Simulation summary

DFT-PBE gives cubic Li(001) surface (Fm-3m) (thickness t = 4.3 Å) a surface energy of 0.49 J/m².
optB88-vdW predicts that cubic CdLi2Pd (Fm-3m) has a density of states within about 0.4 eV of the Fermi level of 0.314 states/eV per atom.
DFT-PBEsol predicts that tetragonal AgPt (P4/mmm) (remark: doubtful: it includes the strain energy of another functional's geometry) has an energy of mixing from Pt and Ag in the Fm-3m structure of 68.38 meV/atom.
MACE-MPA-0 (machine-learned potential) gives rhombohedral ordered CdS0.5Se0.5 (R3m) a volume of 28.2 Å³ per atom.
hybrid DFT (HSE06) predicts that orthorhombic As2K2Pd(100) surface (Cmcm) (thickness t = 6.6 Å) has an ionization energy of 2.49 eV.
DFT-PBEsol gives In4B2P3As3 (Cm) a volume of 21.1 Å³ per atom.
DFT-PBE gives a (001) film of YNi (about 11 Å thick) a density of states within about 0.2 eV of the Fermi level of 0.638 states/eV per atom.
DFT (LDA) gives a two-dimensional structure of monoclinic Se4SnTa (P2/m) (layer number N = 1) a work function of 5.68 eV.
DFT-PBEsol predicts that monoclinic Ni3Sn4(001) surface (C2/m) (thickness t = 15.0 Å) has a surface energy of 1.08 J/m².
DFT (LDA) gives a neutral Cd vacancy (next to 3 S and 3 Se) in Cd2Sn2SSe3 (R3m) (32-atom cell, from the pure elements) a formation energy of 0.60 eV.
DFT (r2SCAN) gives orthorhombic Ni2RuSi6(001) surface (Immm) (thickness t = 17.5 Å) (remark: doubtful: it includes the strain energy of another functional's geometry) a surface energy of 1.85 J/m².
DFT-PBEsol gives tetragonal Si2W(110) surface (I4/mmm) (thickness t = 6.8 Å) a surface energy of 2.53 J/m².
DFT-PBE gives triclinic GeMgN4SnZn (P1) a mean distance from Mg to its 4 nearest neighbours of 2.101 Å.
DFT-PBE predicts that Ta2Nb3N5 (Amm2) has a lattice constant a of 2.889 Å, a lattice constant b of 14.79 Å and a lattice constant c of 5.122 Å.
DFT-PBEsol gives orthorhombic ordered Zr0.5Ti0.5O2 (Pmma) a lattice constant a of 3.891 Å, a lattice constant b of 3.876 Å, a lattice constant c of 10.14 Å, a density of 4.412 g/cm³, a mean distance to the nearest neighbour of 1.979 Å and a shortest distance between two atoms of 1.935 Å. Measurements on Zr0.5Ti0.5O2 (orthorhombic, Pbcn) find a density of 5.15 g/cm³ (theoretical density from unit cell).
DFT-PBE predicts that neutral C(Ge) in rhombohedral CGeSi2 (R3m) (+0.5% biaxial strain in the (0001) plane of the ordered structure, 28-atom supercell) has a density of states within about 0.4 eV of the Fermi level of 0.172 states/eV per atom.
DFT-PBE predicts that Ta2Br5Cl3 (Cm) has a calculated band gap of 0.95 eV.
DFT-PBEsol predicts that orthorhombic CHfN2Ti2(010) surface (Imm2) (thickness t = 4.3 Å) has a work function of 2.81 eV.
r²SCAN+D3(BJ) predicts that rhombohedral AlAsBSb(11-20) surface (R3m) (thickness t = 7.8 Å) (remark: doubtful: it includes the strain energy of another functional's geometry) has a surface energy of 0.37 J/m².
DFT-PBE predicts that MgCuO2 (I41/amd) has a density of states within about 0.4 eV of the Fermi level of 0.339 states/eV per atom.
DFT-PBE predicts that orthorhombic Al2Ga(001) surface (Immm) (thickness t = 13.0 Å) has a mean distance to the nearest neighbour of 2.860 Å, a distance between the film's outermost nuclei of 11.46 Å and a shortest distance between two atoms of 2.850 Å.
SCAN predicts that a two-dimensional structure of rhombohedral Bi2SeTe2 (R-3m) (layer number N = 1) has an electron affinity of 4.45 eV.
PBE+D3(BJ) predicts that a sheet of PdTaNbS6 (Cm) (2 layers) has a work function of 5.50 eV.
DFT-PBEsol predicts that neutral S(i) in tetragonal S2Ti (I41/amd) (calculated in a cell of 24 atoms) has a largest shift of a host atom of 1.089 Å.
PBE0@PBE predicts that zincblende Si0.5Ge0.5(110) surface (9.9 Å slab, dangling bonds saturated with H) has an electron affinity of 2.82 eV.
GFN1-xTB (tight binding) predicts that neutral Vac(Si) (site 5 of 5) in monoclinic ordered Ge0.375Si0.625 (Cm) (calculated in a cell of 32 atoms) has a calculated gap between filled and empty levels of 0.000 eV.
SevenNet-0+D3(BJ) (machine-learned potential) predicts that a two-dimensional structure of monoclinic MoS3Se3W2 (Cm) (layer number N = 1) has a cleavage energy of 0.52 J/m².
r²SCAN+D4 predicts that a two-dimensional structure of 6H-CdI2 (P3m1) (2-layer) has an ionization energy of 6.58 eV.
DFT (r2SCAN) gives neutral H(i) in rhombohedral CHfNTi (R3m) (calculated in a cell of 28 atoms) a density of states within about 0.4 eV of the Fermi level of 0.274 states/eV per atom.
r²SCAN+rVV10 predicts that Fe(Pd) in cubic CuLiPd2 (Fm-3m) (1 in every 16 substituted) has a density of states within about 0.4 eV of the Fermi level of 0.403 states/eV per atom, a spin polarisation near the Fermi level of -22.14 %, a net spin moment of the cell of 3.904 μB and a largest spin moment on one atom of 3.391 μB.
DFT-PBEsol predicts that a (110) surface slab of In (~15 Å thick, outermost In replaced by Sb) has a density of states within about 0.2 eV of the Fermi level of 0.576 states/eV per atom.
DFT-PBE gives neutral Vac(Se) (site 2 of 2) in trigonal Ga3InS2Se2 (P3m1) (relative to the pure elements, supercell of 32 atoms) (remark: doubtful: it includes the strain energy of another functional's geometry) a formation energy of 2.54 eV.